Computed values

Formula, System, Functional, Remark, Energy relative to 0.875 perovskite SrTiO3 + 0.125 perovskite YAlO3 [meV per formula unit]
perovskite SrTiO3 with 1 Y for Sr and 1 Al for Ti in 8 formula units, "one quasi-random cell, stress-free", PBEsol, not checked against measurements, 92.1